{"formula": "Fe5Ga", "sg": "C2/m", "case": "Zn substituting for Ga, 1 in 4", "xc": "GGA-PBEsol", "density of states within about 0.4 eV of the Fermi level [states/eV per atom]": 0.875, "spin polarisation near the Fermi level [%]": -13.21, "net spin moment of the cell [μB]": 42.91, "largest spin moment on one atom [μB]": 2.305}
{"formula": "orthorhombic ordered Ga0.125Al0.875As", "sg": "Amm2", "case": "neutral arsenic vacancy (V_{As}) (site 3 of 5), supercell size: 64 atoms", "xc": "r²SCAN", "mean outward shift of the defect site's first shell of neighbours [Å]": -0.233, "largest shift of a host atom [Å]": 0.324}
{"formula": "LiGaSeS", "sg": "I212121", "xc": "HSE", "volume [Å³/atom]": 21.6}
{"formula": "trigonal Sc3Si2Zn4", "sg": "P31m", "case": "indium substitutional on silicon (In_{Si}), site fraction 1/6", "xc": "GGA-PBEsol", "substitution energy [eV]": 1.14}
{"formula": "hexagonal BaInPt2", "sg": "P63/mmc", "case": "strontium substitutional on barium (Sr_{Ba}), site fraction 1/8", "xc": "WC", "remark": "doubtful", "density of states within about 0.4 eV of the Fermi level [states/eV per atom]": 0.407}
{"formula": "monoclinic La4Ni3PdZn2", "sg": "Cm", "xc": "HSE", "density of states within about 0.4 eV of the Fermi level [states/eV per atom]": 0.557, "energy of mixing from La2Ni2Zn and La2Pd2Zn in the Immm structure [meV/atom]": 3.074}
{"formula": "tetragonal MnRuSe2", "sg": "P-4m2", "case": "ultrathin sheet, layer number N = 1", "xc": "HSE06+D3(BJ)", "remark": "doubtful", "magnetic moment [μB/atom]": 0.37}
{"formula": "orthorhombic KNa2P", "sg": "Pmmn", "case": "neutral fluorine interstitial defect (F_{i}), 32-atom supercell, referenced to the pure elements", "xc": "r²SCAN+rVV10", "remark": "doubtful: it includes the strain energy of another functional's geometry", "formation energy [eV]": -4.48}
{"formula": "AlSiCN", "sg": "P3m1", "xc": "r²SCAN", "bulk modulus [GPa]": 218}
{"formula": "trigonal Al6CoCu2Rh", "sg": "P3m1", "xc": "HSE", "density of states within about 0.4 eV of the Fermi level [states/eV per atom]": 0.233}
{"formula": "rhombohedral Au2Ca4Ge (10-11)", "sg": "R-3m", "case": "8.6 Å thick film", "xc": "GGA-PBEsol", "density of states within about 0.2 eV of the Fermi level [states/eV per atom]": 0.370}
{"formula": "SnGe4O9", "sg": "C2", "case": "neutral Cu interstitial, 28-atom cell", "xc": "HLE17", "net spin moment of the cell [μB]": 1.003, "largest spin moment on one atom [μB]": 0.151}
{"formula": "orthorhombic CCa2GaNi2", "sg": "Immm", "xc": "r²SCAN+rVV10", "density of states within about 0.2 eV of the Fermi level [states/eV per atom]": 0.409}
{"formula": "Sr3NBi", "sg": "P63/mmc", "case": "O substituting for N, 1 in 6", "xc": "r²SCAN+D3(BJ)", "remark": "doubtful", "substitution energy [eV]": -3.23}
{"formula": "trigonal HfMo3Se2Te6", "sg": "P3m1", "xc": "r²SCAN", "density of states within about 0.4 eV of the Fermi level [states/eV per atom]": 0.218}
{"formula": "orthorhombic Nb13Ti3", "sg": "Amm2", "case": "hafnium substitutional on niobium (Hf_{Nb}) (site 2 of 7), dopant: Hf, 7.69%", "xc": "SCAN", "density of states within about 0.4 eV of the Fermi level [states/eV per atom]": 1.447}